Simulation summary

1. Y<sub>2</sub>InN<sub>3</sub> [P-3m1], P = 5 GPa: PBEsol lowest zone-center optical phonon frequency (negative if imaginary) 103.8 cm-1, average ε<sub>∞</sub> 9.091
2. Mo<sub>2</sub>Co [I4/mcm]: EAM (force field) lowest zone-center optical phonon frequency (negative if imaginary) 148.5 cm-1
3. NbTaAl<sub>6</sub> [C2/m]: PET-OMAD-S (machine-learned potential) lowest zone-center optical phonon frequency (negative if imaginary) 124.5 cm-1
4. marcasite-type RuAs2 [Pnnm]: r2SCAN lowest zone-center optical phonon frequency (negative if imaginary) 134.4 cm-1
5. RuCoNi<sub>2</sub> [Cc]: SevenNet-l3i5 (machine-learned potential) lowest zone-center optical phonon frequency (negative if imaginary) 101.1 cm-1
6. Pb<sub>2</sub>NbZrO<sub>6</sub> [P4/mmm], constrained to the Pb<sub>2</sub>NbTiO<sub>6</sub> lattice: PBE lowest zone-center optical phonon frequency (negative if imaginary) -86.85 cm-1
7. Nb<sub>3</sub>Ru<sub>2</sub>Al<sub>3</sub> [Pmm2]: PET-OMat-S (machine-learned potential) lowest zone-center optical phonon frequency (negative if imaginary) 43.08 cm-1
8. Li<sub>2</sub>AgAl [F-43m]: PBEsol lowest zone-center optical phonon frequency (negative if imaginary) 181.3 cm-1